Simulation summary

compound; symmetry; case; measured; functional; result
SrMgSn; Pnma; -; -; r²SCAN; bulk modulus 40 GPa
SmCoB; P4/nmm; -; -; r²SCAN; volume 17 Å³/atom
KAlMo₂O₈; P-3m1; -; density = 3.4 g/cm³ (X-ray density); r2SCAN+rVV10; "density 3.51 g/cm³; energy above competing phases 7 meV/atom; cohesive energy 5.74 eV/atom"
stibioclaudetite (SbAsO₃); -; -; -; r2SCAN+D4; "shear modulus 18 GPa; Young's modulus 42 GPa"
brownmillerite Sr₂In₂O₅(110); -; -; -; r2SCAN+rVV10; surface energy 1.4 J/m2
Ba₇Sr₈Pd(O₂)₁₆; P1; -; -; r2SCAN0; volume 15 Å³/atom
B₄C; Cm; gap: HSE06, wavelength: 589, thickness: 500; B4C (trigonal, R-3m): refractive index = 3.231 (at 589 nm); r2SCAN with independent particles and HSE06's gap, at long wavelengths; "long-wave refractive index by independent particles 2.58; long-wave birefringence by independent particles 0.051"
KAgBi₂O₄(20-1); C2/m; -; -; band alignment in G0W0 (on r2SCAN's bands); "ionisation energy by G0W0 4.17 eV; electron affinity by G0W0 at the most stable face 0.94 eV"